CsCl-type YbZn | r2SCAN meta-GGA | volume-normalised absorption cross-section of a small spherical particle in water over 400–700 nm 24 μm²/μm³ | volume-normalised absorption cross-section of a small spherical particle in water over 700–1350 nm 4.7 μm²/μm³
Zr2RhZn2In6 [P4/mmm] | r2SCAN meta-GGA | minimum Rh–In interatomic distance 2.69 Å | minimum Zn–In interatomic distance 2.90 Å | minimum Zr–Zn interatomic distance 2.99 Å
monoclinic WO₂ | HSE06 hybrid DFT | computed smallest direct gap 0.36 eV
C14H26NiO6 [P-1] | r²SCAN+rVV10 | magnetisation μ_0M 0.061 T